First-principles data

Task: estimate the MACE-MPA-0 (machine-learned potential) result for the Hf-Ru-Zn compound Hf3RuZn2 [P4/mmm, #123].
Answer: average volume per atom 17.7 Å³ per atom

Q: What does HSE06+D3 give for W3Se4STe [P1, #1]?
A: The average volume per atom is 20.8 Å³ per atom.

Task: estimate the PET-OMat-S (machine-learned potential) result for Cu4Cd2TiSnSe4Te4 [Amm2].
Answer: average volume per atom 27.3 Å³ per atom

Task: estimate the r2SCAN result for the Ca-Pd-Au compound Ca5PdAu4 [P4/mmm, #123].
Answer: average volume per atom 23.0 Å³ per atom

Task: estimate the PET-MAD-S 1.6 (machine-learned potential) result for the magnesium niobium oxide Mg2Nb2O7 [C2/m, #12].
Answer: average volume per atom 13.5 Å³ per atom

Task: estimate the PET-MAD-S 1.6 (machine-learned potential) result for the calcium silver fluoride Ca3Ag2F8 [P2/m, #10].
Answer: average volume per atom 18.1 Å³ per atom

Q: What does r2SCAN+D3(BJ)-ATM give for In5P4Sb [Cm, #8]?
A: The average volume per atom is 27.1 Å³ per atom.

Task: estimate the r2SCAN+D3(BJ) result for YPSe4 [P-1, #2].
Answer: average volume per atom 26.9 Å³ per atom

Q: What does WC give for LaC8 [P6/mmm]?
A: The average volume per atom is 11.2 Å³ per atom.

Task: estimate the PET-MAD-S 1.6 (machine-learned potential) result for SrPtPoO6 [P312, #149].
Answer: average volume per atom 15.0 Å³ per atom

Q: What does HSEsol give for Na2LaSbS4 [P2/m, #10]?
A: The average volume per atom is 23.6 Å³ per atom.

Q: What does r2SCAN give for Pt7Ag2 [P-31m]?
A: The average volume per atom is 15.6 Å³ per atom.